Calculated properties

IrCu intermetallic, slab model of the (100) surface, around 11 Å thick, {111} surface in the parent cubic setting, substitutional Al on the outermost Cu sites
functional: DFT-HSE06
vacuum work function: 5.18 eV

Cs2UBr6 [Fm-3m]
functional: DFT-PBEsol
maximum spin magnetic moment on a single atom: 1.929 Bohr magnetons

MnNi<sub>2</sub>Zn intermetallic [Fm-3m, no. 225], neutral missing zinc atom, 32-atom host supercell, chemical potentials taken from the elemental phases
functional: r2SCAN+rVV10
formation enthalpy: 2.48 eV

CdHg<sub>2</sub>STe<sub>3</sub>Zn [Amm2, no. 38]
functional: DFT-r2SCAN
remark: doubtful: the gap is so narrow that the bands may be inverted
m<sub>e</sub>*: 0.04 m₀